Computed values

Formula	Case	Functional	Remark	Result
glassy InGaZnO4	O atom (bonded to 2 In, 1 Ga and 1 Zn; 3.25 Å from the defect) at an O vacancy holding two H (charge +2; as one H on metal and a hydroxyl; the missing O was bonded to 2 In and 1 Ga; nearest metals Ga at 1.8 Å, In at 2.1 Å, In at 3.0 Å, Ga at 3.7 Å and Ga at 3.7 Å)	r²SCAN	such values missed their lab check; a learned potential made the glass	¹⁷O NMR quadrupolar coupling parameter C_Q -3.72 MHz; EFG tensor asymmetry 0.77
amorphous In-Ga-Zn oxide (In:Ga:Zn = 3:1:2)	O atom (bonded to 1 In, 1 Ga and 1 Zn; to 1 In, 2 Ga and 1 Zn without the defect; 2.74 Å from the defect) at an O vacancy (charge +2; the missing O was bonded to 2 In and 1 Zn; nearest metals Zn at 2.0 Å, In at 2.3 Å, In at 2.6 Å, Ga at 3.2 Å and Zn at 3.3 Å)	HSE06 on r2SCAN geometries	such values missed their lab check; a learned potential made the glass	¹⁷O NMR quadrupolar coupling parameter C_Q 4.36 MHz
amorphous In-Zn oxide (In:Zn = 1:3)	O atom (bonded to 4 Zn; 3.10 Å from the defect) at interstitial H (charge -1; as H on metal; nearest metals Zn at 1.7 Å, Zn at 1.8 Å, Zn at 2.5 Å, Zn at 2.6 Å and Zn at 3.0 Å)	r²SCAN	such values missed their lab check; a learned potential made the glass; usually not the lowest form at this charge; includes a lasting rearrangement of the glass	¹⁷O NMR quadrupolar coupling parameter C_Q 3.33 MHz; EFG tensor asymmetry 0.70
amorphous In-Ga-O with In:Ga = 3:1	O atom (bonded to 4 In; 4.00 Å from the defect) at interstitial H (charge +1; as a hydroxyl; nearest metals In at 2.6 Å, In at 2.6 Å, Ga at 2.8 Å, In at 2.8 Å and In at 3.2 Å)	LAK on r2SCAN geometries	such values missed their lab check; a learned potential made the glass; includes a lasting rearrangement of the glass	¹⁷O NMR quadrupolar coupling parameter C_Q 2.81 MHz